DFT results

formula	case	theory	remark	EA (Arrhenius) for volatile product desorption at 250 °C [eV]	lg(k_des/s⁻¹) for gaseous product desorption, T = 250 °C
bare Ru(0001)	reaction C5H14NSi* + H2 → SiMe3(NMe2) + H* at a full inhibitor layer of (dimethylamino)trimethylsilane (bound by SiMe3(NMe2) → SiC5H14N* + ½ H2; 1.9 per nm²), 1.57 nm² cell, gas at 10 Pa	transition-state theory on optB88-vdW//r2SCAN+rVV10	r2SCAN+rVV10 missed its lab check on layers' densities and losses	1.05	8.4
clean Cu(111)	reaction [C6H5S]* + HfCp(NMe2)3 → NMe2* + [C6H5S]Hf(C5H5)(NMe2)2 (HfCp(NMe2)3 = (cyclopentadienyl)tris(dimethylamido)hafnium) at a full inhibitor layer of benzenethiol (bound by PhSH → C6H5S* + ½ H2; 5.4 per nm²), less one molecule per cell,, at a gas pressure of 10 Pa, in a 1.48 nm² simulation cell	transition-state theory on optB88-vdW//r2SCAN+rVV10	not checked against measurements; a surface atom is drawn up, over an unknown barrier; the separated products may be too high; with estimated vibrations	1.57	3.0
amorphous HfO₂ surface with an OH density of 6.7 nm⁻²	reaction [C2H5O]* + HfCl4 → Cl* + [C2H5O]HfCl3 at a full inhibitor layer of ethanol (bound by EtOH + OH* → C2H5O* + H2O; 5.9 per nm²), less one molecule per cell,, at a gas pressure of 10 Pa, in a 1.19 nm² simulation cell	transition-state theory on HSE06-D3(BJ)//r2SCAN+rVV10	not checked against measurements; in the adsorbed product the ligand only bridges to the surface; one patch of a glass that a learned potential made; the separated products may be too high; with estimated vibrations	1.28	7.6
amorphous Ta₂O₅ surface with an OH density of 4.7 nm⁻²	reaction O-H* + MoOCl4 → O-MoOCl3* + HCl, at a gas pressure of 10 Pa, in a 1.27 nm² simulation cell	transition-state theory on optB88-vdW//r2SCAN+rVV10	not checked against measurements; one patch of a glass that a learned potential made; other bonds change too; the slab has a lower form	0.43	10.9